First-principles data

| formula | case | method | remark | result |
|---|---|---|---|---|
| amorphous SiO2 on amorphous InGaZnO4 | O atom (bonded to 2 Zn at 1.93 to 2.03 Å, 1 Ga at 1.95 Å and 1 In at 2.04 Å; 2.6 Å from the defect's centre; 3.4 Å into the amorphous InGaZnO4 from the interface) at an O vacancy with added Cl (charge +1; 3.3 Å into the amorphous InGaZnO4 from the interface) in a stack | HSE06 ΔSCF | atoms' shifts narrowly missed their lab check; one small model of the interface; includes a wider rearrangement of the stack | O 1s XPS peak shift toward higher binding energy from the average position inside the amorphous InGaZnO$_4$ before the defect is introduced 1.05 eV |
| hydroxylated α-Al$_2$O$_3$(0001) surface with 15.3 bridging OH groups per nm² | O atom (in a molecule with no bond to the surface; bonded to H and O; accepting an H bond from O, donating an H bond to O) of intact adsorbed H2O2, 0.73 nm⁻² coverage | HSE06 ΔSCF on r2SCAN+rVV10 geometries | not checked against measurements; less sure, as electrons probably drifted into a level that the hole pulls down | BE(O 1s) − BE(O 1s of O bonded to H and O in gaseous H$_2$O$_2$) -2.66 eV |
| amorphous Ga2O3 | O atom (neighbours Ga at 1.82 Å (which has 5 O), Ga at 1.92 Å (5 O), Ga at 1.98 Å (5 O); 2.2 Å from the defect) at an O vacancy (charge 0; the missing O was bonded to 3 Ga; nearest metals Ga at 1.4 Å, Ga at 1.5 Å, Ga at 2.8 Å, Ga at 3.2 Å and Ga at 3.3 Å) | r2SCAN ΔSCF | not checked against measurements; a learned potential made the glass | O 1s core-level shift (CLS) from the mean O binding energy in the pristine film 0.41 eV |
| a-In–Ga–Zn–O with cation ratio In:Ga:Zn = 3:2:1 | O atom (neighbours In at 2.06 Å (which has 4 O), In at 2.21 Å (5 O), In at 2.21 Å (6 O), In at 2.37 Å (6 O); 2.76 Å from the defect) at an O vacancy (charge +2; the missing O was bonded to 4 In; nearest metals In at 2.2 Å, In at 2.4 Å, In at 2.5 Å, In at 2.5 Å and In at 3.0 Å) | LAK ΔSCF on r2SCAN geometries | not checked against measurements; a learned potential made the glass; without the cell's charged background, about 0.2 eV higher per unit of positive charge | O 1s core-level shift (CLS) from the mean O binding energy in the pristine film 0.52 eV |
| amorphous HfO2 on amorphous SiO2 | O atom (bonded to 1 Si at 1.61 Å and 1 Hf at 2.02 Å with an angle of 149°; 3.3 Å from the defect's centre; 0.2 Å into the amorphous SiO2 from the interface) at interstitial O (charge 0; 0.3 Å into the amorphous HfO2 from the interface) in a stack | PBEsol ΔSCF on HSE06 geometries | atoms' shifts narrowly missed their lab check; one small model of the interface; a lower structure may be missing | ΔE$_B$(O 1s) relative to the same atom in the defect-free system -0.05 eV; O 1s core-level shift in the initial-state approximation, with respect to the same atom in the absence of the defect -0.02 eV; final-state contribution to the O 1s core-level shift relative to the same atom without the defect -0.03 eV |
| gallium zinc oxide (amorphous, 5 Ga per 1 Zn) | O atom (neighbours Ga at 1.84 Å (which has 4 O), Ga at 1.87 Å (4 O), Ga at 1.97 Å (5 O); 3.14 Å from the defect) at an O vacancy (charge +2; the missing O was bonded to 3 Ga; nearest metals Ga at 1.5 Å, Ga at 2.0 Å, Ga at 2.8 Å, Ga at 3.0 Å and Ga at 3.4 Å) | LAK ΔSCF on r2SCAN geometries | not checked against measurements; a learned potential made the glass; without the cell's charged background, about 0.2 eV higher per unit of positive charge | O 1s core-level shift (CLS) from the mean O binding energy in the pristine film -0.10 eV |
| amorphous In-Ga-Zn oxide (In:Ga:Zn = 2:3:1) | O atom (neighbours Ga at 1.86 Å (which has 4 O), Ga at 2.09 Å (6 O), In at 2.22 Å (5 O), In at 2.33 Å (5 O); 3.44 Å from the defect) at an O vacancy holding one H (charge -1; as H on metal; the missing O was bonded to 2 In and 2 Ga; nearest metals Ga at 1.8 Å, In at 2.4 Å, Ga at 2.5 Å, In at 3.1 Å and In at 3.3 Å) | r2SCAN ΔSCF | not checked against measurements; a learned potential made the glass; it may ionize in a larger cell; metals trap two of the electrons, and in HSE06 such forms are almost never as stable as charge +1; without the cell's charged background, about 0.2 eV higher per unit of positive charge | O 1s core-level shift (CLS) from the mean O binding energy in the pristine film 0.10 eV |
| clean hexagonal La$_2$O$_3$(0001) | surface O atom (bonded to 3 La, and to Si of the adsorbate; 0.5 Å above the adsorbate-free surface's top heavy atom) beside reacted SiHMe3 (split into C3H9Si (on O) and H (on La)), 0.83 nm⁻² coverage | HSE06 ΔSCF on r2SCAN+rVV10 geometries | its lab check passed, but had no case like this; the substrate's O line converged slowly; other products may be lower; a little less sure, as it converged slowly | O 1s binding energy shift relative to the substrate peak 2.02 eV |